DFT results

When gaseous SnF4(C2H4)⁻ (doublet, anion of: (ethylene)tetrafluorotin) is calculated with ωB97X-D3(BJ), the Sn Hirshfeld charge is 0.63 e, the minimum Hirshfeld charge on a single F atom is -0.38 e, the most positive fluorine Hirshfeld atomic charge is -0.34 e, the net Hirshfeld charge on the ethylene ligand is -0.19 e, the Hirshfeld spin density on Sn is 0.10 and the lowest Hirshfeld atomic spin density among the F atoms is 0.00. We ran ωB97X-D3(BJ) on gaseous SnF4(CO) (name: carbonyltetrafluorotin) and found that its Sn Hirshfeld charge is 0.89 e, its net charge on each F atom from Hirshfeld population analysis is -0.26 e and its Hirshfeld charge of the carbonyl ligand is 0.15 e.